First-principles data

- SeI + H⁻ channel of DEA to gaseous SeHI: r2SCAN-D4//ωB97X-D3(BJ) (remark: not checked against measurements) 0 K thermochemical limit for the reaction 2.17 eV